OH-terminated m-HfO2(001) (7.6 bridging OH nm⁻²), surface O atom (bonded to 2 Hf, and to Hf of the adsorbate; accepting an H bond from O; 0.2 Å below the adsorbate-free surface's top heavy atom) beside intact adsorbed Hf(NMe2)4, adsorbate coverage of 0.95 per nm² by HSE06 ΔSCF on r2SCAN+rVV10 geometries (remark: its lab check passed, but had no case like this; at best metastable, as a reacted form is lower) -> E_B(O 1s) (adsorbate-free surface E_vac = 0, calibrated to one experimental line) 535.30 eV, O 1s chemical shift referenced to the substrate's own O 1s line -0.01 eV